{"formula": "TaMo₇", "sg": "R3̄m", "xc": "PET-OMat-S (machine-learned potential)", "bulk modulus B [GPa]": 242}
{"formula": "Y₄OsBr₄", "sg": "C2/c", "case": "Re_Os defect, 1/4 substitution", "xc": "r²SCAN+rVV10", "remark": "doubtful: it includes the strain energy of another functional's geometry", "substitution energy E_sub [eV]": 0.88}
{"formula": "ZnGa₄Al₅", "sg": "P2/m", "case": "(1 1 0) surface, 6.1-Å-thick slab", "xc": "PET-OMat-S (machine-learned potential)", "surface energy per unit area [J m-2]": 0.62}
{"formula": "BaSrZn₄AlSn₃", "sg": "I2₁2₁2₁", "xc": "PET-MAD-S 1.6 (machine-learned potential)", "VRH shear modulus G [GPa]": 23.33, "VRH Young's modulus [GPa]": 60.68, "largest normal-mode wavenumber at the simulation cell's Brillouin-zone center [cm^-1]": 207.9, "mixing energy relative to Ba₂Zn₄AlSn₃ and Sr₂Zn₄AlSn₃ in the P4̄m2 structure [meV per atom]": 3.393, "Poisson's ratio (Voigt–Reuss–Hill average)": 0.300, "longitudinal wave velocity of the polycrystalline aggregate [km s⁻¹]": 3.679}